Simulation summary

Au2AgIn2 (Pmmn), neutral Au vacancy (next to 2 Ag and 6 In), 30-atom cell by HISS → DOS near E_F (about ±0.4 eV) 0.292 states/eV per atom
tetragonal intermetallic Ba4AgZn (#123), Pd-on-Ag substitution (PdAg), x_Pd = 25% by DFT-HSE06 → DOS near E_F (about ±0.4 eV) 0.900 states/eV per atom